DFT results

ZrS2 in R-3m, sheet, 1 layer thick by r²SCAN+D3(BJ) => calculated band gap 1.55 eV; vs measured: bulk ZrS2 (phase not stated): band gap = 1.68 eV (single crystal, 298 K, indirect, E perpendicular to c, optical transmission)
Hf5RuRh4 in P4/mmm, (110) surface, 9.3 Å film by HSE06 => calculated band gap 0.00 eV
SiSn in P4322, (001) surface, 4.5 Å film, hydrogen-capped by HSE06 => calculated band gap 3.05 eV
In5Ag, (010) film, roughly 13 Å in thickness, outermost In sites occupied by Ga by r2SCAN => calculated band gap 0.00 eV